Task: estimate the DFT-LDA result for Mn substituting for Ag in chalcopyrite AgGaSe2 [I-42d] (1 in 8) (remark: doubtful: it includes the strain energy of another functional's geometry).
Answer: energy of substitution 1.11 eV